{"compound": "Rh2NiGa3(110) surface", "space_group": "P4/mmm, No. 123", "system": "d_slab = 8.5 Å", "method": "HSE12+SOC", "calculated band gap [eV]": 0.0}
{"compound": "MgZrIn6", "space_group": "P4/mmm, No. 123", "method": "DFT-LDA", "density of states within about 0.4 eV of the Fermi level [states/eV per atom]": 0.479}
{"compound": "ZrTa2WC4", "system": "(11-20) film, about 8 Å thick, with Hf for the outermost Ta", "method": "DFT (PBEsol)", "mean distance to the nearest neighbour [Å]": 2.122, "height between the outermost atoms [Å]": 6.407, "distance from a replaced site to the nearest atom of the rest of the film [Å]": 2.157}
{"compound": "BaSrCdAs2(100) surface", "space_group": "Cmc21, No. 36", "system": "d_slab = 6.7 Å", "method": "HSE06 hybrid DFT", "electron affinity [eV]": 3.0}